{"formula": "FeCoNi₂", "sg": "P4/mmm, No. 123", "case": "+2% biaxial strain in (001), no Poisson relaxation", "xc": "r²SCAN", "density of states within about 0.2 eV of the Fermi level [states/eV per atom]": 0.647, "mean Fermi velocity [10⁵ m/s]": 3.759, "spin polarisation near the Fermi level [%]": -55.29, "largest spin moment on one atom [μB]": 3.099, "energy relative to the unstrained cell [meV/atom]": 12.15, "mean in-plane stress, positive in tension [GPa]": 8.260}
{"formula": "Pt₂CuZn", "sg": "Pmm2, No. 25", "xc": "LDA (VWN)", "density of states within about 0.2 eV of the Fermi level [states/eV per atom]": 0.423, "mean Fermi velocity [10⁵ m/s]": 6.247}